Compound & Space group & System & Functional & E$_{surf}$ [J/m2] \\
\hline
monoclinic Ca2 O6 Sc1 Ta1(10$\bar{1}$) surface & P2$_{1}$/c & - & DFT-r2SCAN & 1.4 \\
MgTiIn2 & P4/mmm & (001) surface & r2SCAN+rVV10 & 0.9 \\